First-principles data

Calculations on neutral O(i) in CoHfO8Sr4 (Cmmm) (28-atom cell) with r2SCAN+rVV10 yield a cell spin magnetic moment of 2 μB and a largest single-site spin moment (m_max) of 0.838 μB.
With PBEsol+SOC, we obtain for Au(Ni) in Mg2NiO4 (Imma) (1 in 8) a cell spin magnetic moment of 0.901 μB, a largest single-site spin moment (m_max) of 0.297 μB and a magnitude of the largest atomic orbital magnetic moment of 0.015 μB.
With DFT (PBEsol), we obtain for Pb substituting for Al (next to 4 Cu) in CoCu3Al5 (C2) (1 in 20) (remark: doubtful) a cell spin magnetic moment of 3.73 μB.
With r2SCAN+rVV10, we obtain for neutral V(O) (next to 2 Sc and 1 Ta) in AlO8ScTa2 (P2/m) (24-atom cell) (remark: doubtful) a cell spin magnetic moment of 0.500 μB and a largest single-site spin moment (m_max) of 0.188 μB.
Calculations on neutral V(Zn) in LaPSZn (R-3m) (32-atom cell) with r2SCAN+D3(BJ) (remark: doubtful: the moment doesn't fit the electron count, so bands are partly filled on this k-mesh) yield a cell spin magnetic moment of 1.53 μB and a largest single-site spin moment (m_max) of 0.154 μB.
Calculations on neutral V(Cd) (site 1 of 6) in Cd2SeTe (Pmm2) (24-atom cell) with MS-B86bl (remark: doubtful: the moment doesn't fit the electron count, so bands are partly filled on this k-mesh) yield a cell spin magnetic moment of 1.482 μB and a largest single-site spin moment (m_max) of 0.173 μB.
Calculations on neutral Au(i) in AuI4O12Rb (P1) (36-atom cell) with DFT (PBEsol) (remark: doubtful: it relaxed to a cell whose proportions differ from the given one's by over 8%) yield a cell spin magnetic moment of 1 μB and a largest single-site spin moment (m_max) of 0.450 μB.
With DFT (r2SCAN), we obtain for Zn(In) in InNbO4 (Pnc2) (1 in 4) a cell spin magnetic moment of 1 μB and a largest single-site spin moment (m_max) of 0.168 μB.